DFT results

| Formula | Symmetry | Functional | Cell volume per atom [Å³/atom] |
|---|---|---|---|
| Nb₃Se₈Ta | P3̄m1, No. 164 | HSE06+D3(BJ) | 20.0 |